formula, system, method, remark, result
"non-crystalline Si2N2O with 1.7 NH2, 3.4 OH and 3.4 NH terminations per nm²", "F atom (bonded to W; one of 6 alike) of intact adsorbed WF6, adsorbed at an areal density of 0.85/nm²", r2SCAN ΔSCF on r2SCAN+rVV10 geometries, "its lab check passed, but had no case like this; one small patch, and a learned potential made the glass; the surface is metastable, as it has a lower form; a bond of the surface opens; less sure, as electrons probably drifted into a level that the hole pulls down", "EB(F 1s) (adsorbate-free surface E_vac = 0, calibrated to one experimental line) 689.53 eV"
bare MgO(100), "F atom (bonded to B) of intact adsorbed BF3, coverage 0.71 per nm²", PBEsol ΔSCF on r2SCAN+rVV10 geometries, "its lab check passed, but had no case like this", "EB(F 1s) (adsorbate-free surface E_vac = 0, calibrated to one experimental line) 690.82 eV"
"(-111)-oriented monoclinic HfO2 with a hydroxylated surface holding 2.3 terminal OH, 2.3 bridged OH and 2.3 H2O per square nanometre", "F atom (bonded to Mo; one of 2 alike) of intact adsorbed MoF6, adsorbed at an areal density of 0.76/nm²", r2SCAN ΔSCF on r2SCAN+rVV10 geometries, "its lab check passed, but had no case like this; a bond of the surface opens; less sure, as electrons probably drifted into a level that the hole pulls down", "EB(F 1s) (adsorbate-free surface E_vac = 0, calibrated to one experimental line) 689.63 eV"
"fluorinated w-ZnO(10-10), 11.9 F nm⁻²", "surface F atom (bonded to 2 Zn, and to In of the adsorbate; 0.1 Å below the adsorbate-free surface's top heavy atom) beside reacted InMe3 (split into C2H6In (on F and O) and CH3 (on Zn)), adsorbed at an areal density of 0.75/nm²", r2SCAN ΔSCF on r2SCAN+rVV10 geometries, "its lab check passed, but had no case like this; the surface is metastable, as it has a lower form; other products may be lower", "EB(F 1s) (adsorbate-free surface E_vac = 0, calibrated to one experimental line) 691.16 eV"
clean GaAs(110) slab, "F atom (bonded to 2 Ga of the surface) of reacted SF6 (split into F3S (with no bond to the surface) and 3 × F (on Ga)), adsorbed at an areal density of 0.74/nm²", r2SCAN ΔSCF on r2SCAN+rVV10 geometries, "its lab check passed, but had no case like this; other products may be lower", "EB(F 1s) (adsorbate-free surface E_vac = 0, calibrated to one experimental line) 689.62 eV"
"ZrO2(-111) (monoclinic, clean surface)", "F atom (bonded to B) of intact adsorbed BF3, adsorbed at an areal density of 0.75/nm²", HSE06 ΔSCF on r2SCAN+rVV10 geometries, "its lab check passed, but had no case like this", "EB(F 1s) (adsorbate-free surface E_vac = 0, calibrated to one experimental line) 691.02 eV"
bare hexagonal La2O3(0001), "F atom (bonded to Mo, and to 2 La of the surface; one of 2 alike) of intact adsorbed MoF6, coverage 0.83 per nm²", PBEsol ΔSCF on r2SCAN+rVV10 geometries, "its lab check passed, but had no case like this; partly dissociated, with a bond stretched by over 18%; at best metastable, as a reacted form is lower; a bond of the surface opens; a little less sure, as it converged slowly", "EB(F 1s) (adsorbate-free surface E_vac = 0, calibrated to one experimental line) 689.07 eV"
"TiSi2(001) (Strukturbericht C54, clean surface)", "F atom (bonded to C, and to Ti of the surface) of intact adsorbed octafluorocyclobutane, adsorbed at an areal density of 0.64/nm²", PBEsol ΔSCF on r2SCAN+rVV10 geometries, "its lab check passed, but had no case like this; the thin slab distorts; the surface is metastable, as it has a lower form; at best metastable, as a reacted form is lower", "F 1s binding energy (referenced to the Fermi level, calibrated to one measured line) 688.53 eV"
α-cristobalite SiO2(101) with 4.9 Q³ silanols/nm², "F atom (in HF, which has no bond to the surface; bonded to H; accepting 2 H bonds from O, donating an H bond to O) of reacted atomic F (turned into HF (with H from the slab, with no bond to the surface)), adsorbed at an areal density of 0.61/nm²", r2SCAN ΔSCF on r2SCAN+rVV10 geometries, "its lab check passed, but had no case like this; other products may be lower; less sure, as electrons probably drifted into a level that the hole pulls down", "EB(F 1s) (adsorbate-free surface E_vac = 0, calibrated to one experimental line) 692.35 eV"
"orthorhombic Hf0.5Zr0.5O2 film between (001)-oriented tungsten electrodes, with 6.0 extra oxygen atoms per square nanometer", added F atom (bonded to 2 Zr at 2.05 to 2.13 Å with an angle of 133°; 2.4 Å into the orthorhombic Hf0.5Zr0.5O2 from the electrode's outer plane that the polarization points towards) at F on O's site (2.4 Å into the orthorhombic Hf0.5Zr0.5O2 from the electrode's outer plane that the polarization points towards) in a stack, r2SCAN ΔSCF, "atoms' shifts narrowly missed their lab check; one small model of the interface; the stack has a lower, rebuilt form; the oxide's binding energies are probably too high", "F 1s BE (vs. EF, calibrated to one measured line) 685.61 eV"
SiO2 on Si(110), added F atom (bonded to 1 Si at 1.59 Å; 2.0 Å into the amorphous SiO2 from the interface) at a Si dangling bond (backed by two O and one Si) with added F (charge 0; 1.7 Å into the amorphous SiO2 from the interface) in a stack, HSE06 ΔSCF, atoms' shifts narrowly missed their lab check; one small model of the interface, Si-VBM-referenced F 1s binding energy Eb with single-line calibration to experiment 685.45 eV
TiN(111) with NH adsorbed at 100% of the lattice positions that the next N atoms would occupy, "F atom (bonded to Ti of the surface) of adsorbed atomic F, adsorbed at an areal density of 1.08/nm²", r2SCAN ΔSCF on r2SCAN+rVV10 geometries, "its lab check passed, but had no case like this; an idealized termination; a bond of the surface opens; the hole is probably overscreened in this small cell", "F 1s binding energy (referenced to the Fermi level, calibrated to one measured line) 685.68 eV"
monoclinic HfO2(001) on amorphous SiO2, added F atom (bonded to 2 Hf at 2.08 to 2.10 Å with an angle of 153°; 0.9 Å into the monoclinic HfO2 from the interface) at an O vacancy with added 2 F (charge 0; 0.1 Å into the amorphous SiO2 from the interface) in a stack, PBEsol ΔSCF on HSE06 geometries, atoms' shifts narrowly missed their lab check; one small model of the interface; atoms move off their sites, "core-level F 1s binding energy (from the valence band maximum of monoclinic HfO2, calibrated to one measured line) 683.36 eV"
bare bixbyite In2O3(111), "F atom (bonded to 2 In of the surface) of reacted HF (split into F (on In) and H (on O)), coverage 0.56 per nm²", HSE06 ΔSCF on r2SCAN+rVV10 geometries, "its lab check passed, but had no case like this; other products may be lower", "EB(F 1s) (adsorbate-free surface E_vac = 0, calibrated to one experimental line) 688.62 eV"
"Si(100)-(2×1) with two F atoms per dimer, one at each end", "F atom (in C5H2F6O2; bonded to C; F-C 1.34 Å; one of 3 alike) of reacted hexafluoroacetylacetone (enol) (inserted into a surface Si-Si bond), adsorbed at an areal density of 0.85/nm²", PBEsol ΔSCF on r2SCAN+rVV10 geometries, "its lab check passed, but had no case like this; other products may be lower", "EB(F 1s) (adsorbate-free surface E_vac = 0, calibrated to one experimental line) 693.06 eV"
"bare cubic TaN(100), distorted", "F atom (bonded to Si) of intact adsorbed SiF4, coverage 0.65 per nm²", r2SCAN ΔSCF on r2SCAN+rVV10 geometries, "its lab check passed, but had no case like this; the thin slab distorts; the surface is metastable, as it has a lower form; partly dissociated, with a bond stretched by over 18%; the slab is probably too thin, so it may be 0.4 eV off", "F 1s binding energy (referenced to the Fermi level, calibrated to one measured line) 686.11 eV"
bare (0001) face of beta-Si3N4, "F atom (bonded to Si, and to Si of the surface; one of 2 alike) of intact adsorbed SiF4, adsorbed at an areal density of 0.67/nm²", HSE06 ΔSCF on r2SCAN+rVV10 geometries, "its lab check passed, but had no case like this; the surface is metastable, as it has a lower form; partly dissociated, with a bond stretched by over 18%; at best metastable, as a reacted form is lower", "EB(F 1s) (adsorbate-free surface E_vac = 0, calibrated to one experimental line) 693.49 eV"